Within r²SCAN on HSE06 geometries, P on Si's site next to P on Si's site in HfSiO4 (I41/amd) (charge -1, spin 1/2, about C1 symmetry, nucleus: Hf with 8 O at 2.11 to 2.34 Å, 3.78 Å from the atom with the most spin) (remark: this charge is never the stable one; the isotropic part lacks core polarization) is found to have an A_iso(¹⁷⁷Hf) of 10.9 MHz and a ¹⁷⁷Hf anisotropic hyperfine parameter b (A∥ = a + 2b) of 1.05 MHz.

Calcium at the hafnium position adjacent to niobium at the hafnium position (Ca_Hf–Nb_Hf) in monoclinic hafnium oxide (P2₁/c, No. 14) (charge -2, spin 1/2, about C1 symmetry, nucleus: Hf with 7 O at 2.05 to 2.24 Å, 3.41 Å from the atom with the most spin) was studied in HSE06 (remark: hardly checked against measurements for such a metal; the isotropic part lacks core polarization), where its A_iso(¹⁷⁷Hf) equals 15.0 MHz and its ¹⁷⁷Hf anisotropic hyperfine parameter b (A∥ = a + 2b) equals 0.31 MHz.

Within r²SCAN on HSE06 geometries, lanthanum at the hafnium position adjacent to yttrium at the zirconium position (La_Hf–Y_Zr) in HfZrO₄ (HZO) (Pc, No. 7) (polar orthorhombic phase, Hf and Zr in alternate (001) planes, charge -1, spin 1/2, about C1 symmetry, nucleus: Hf with 7 O at 2.02 to 2.22 Å, 2.2 Å from the atom with the most spin) (remark: this charge is never the stable one; the defect's images may have set the spin's place; the isotropic part lacks core polarization) is found to have an A_iso(¹⁷⁷Hf) of -21.7 MHz and a ¹⁷⁷Hf anisotropic hyperfine parameter b (A∥ = a + 2b) of -0.65 MHz.

Hafnium at the aluminum position adjacent to hafnium at the aluminum position (Hf_Al–Hf_Al) in sapphire (alumina) (charge +1, spin 1/2, about D3 symmetry, nucleus: Hf with 6 O at 2.01 to 2.15 Å, part of the defect and with the most spin, mean of 2 alike) was studied in HSE06 (remark: hardly checked against measurements for such a metal; the orbital term is left out, and may be large; the isotropic part lacks core polarization), where its A_iso(¹⁷⁷Hf) equals 20.0 MHz and its ¹⁷⁷Hf anisotropic hyperfine parameter b (A∥ = a + 2b) equals 5.25 MHz.

Within r²SCAN on HSE06 geometries, As on Si's site next to Hf on Si's site in alpha-quartz SiO2 (P3221) (charge 0, spin 1/2, about C1 symmetry, nucleus: Hf with 5 O at 1.91 to 2.84 Å, part of the defect, 3.24 Å from the atom with the most spin) (remark: this charge is never the stable one; the isotropic part lacks core polarization) is found to have an A_iso(¹⁷⁷Hf) of 1.33 MHz and a ¹⁷⁷Hf anisotropic hyperfine parameter b (A∥ = a + 2b) of 0.20 MHz.

Within DD-PBE0 on HSE06 geometries, hafnium at the lanthanum position adjacent to yttrium at the lanthanum position (Hf_La–Y_La) in hexagonal lanthanum oxide (charge 0, spin 1/2, about C1 symmetry, nucleus: Hf with 6 O at 2.10 to 2.16 Å, part of the defect, 3.78 Å from the atom with the most spin) (remark: the isotropic part lacks core polarization) is found to have an A_iso(¹⁷⁷Hf) of 14.4 MHz and a ¹⁷⁷Hf anisotropic hyperfine parameter b (A∥ = a + 2b) of 0.27 MHz.